First-principles data

TaSiGe2 in No. 166; PBE; density of states within about 0.2 eV of the Fermi level 0.427 states/eV per atom; mean Fermi velocity 5.957 10⁵ m/s